According to optB88-vdW, a neutral Si interstitial in Ge2SiC in P3m1 (36-atom cell) has a DOS near EF (about ±0.4 eV) of 0.199 states/eV per atom.

According to r2SCAN, HfSnS₄ in Imma, #74 has an electron effective mass of 0.24 m_e.

At the LAK level, a neutral tin-site vacancy in Al₃Sn in I4/mmm, #139 (supercell size: 32 atoms, chemical potential limit: Al-rich) (remark: doubtful: it includes the strain energy of another functional's geometry) shows an E_f of 0.5 eV.

According to PET-OMat-S (machine-learned potential), a neutral Ga vacancy in ScGaAlN3 in Imm2 (30-atom cell, from the pure elements) has an E_f of 4.6 eV.